Ni2Si (Pnma, no. 62), bromine in an interstitial position (Br_i), non-ground-state site, Br on an Si site plus one Si antisite on the Ni sublattice, CN 10 Ni / 1 Si, host Ni displaced, d = 0.19 Å to nearest ideal Si site; r2SCAN; smallest ħω of the three localized Br modes in a rigid host lattice 17 meV; Br LVM energy (middle of 3 modes, fixed host) 19 meV; vibrational quantum hν of Br in a rigid host (stiffest of three modes) 24 meV